## Ta2WMo2 [#69], -1.6% uniaxial strain parallel to [001]
PET-OMAD-S (machine-learned potential) results
cell volume per atom: 16 Å³/atom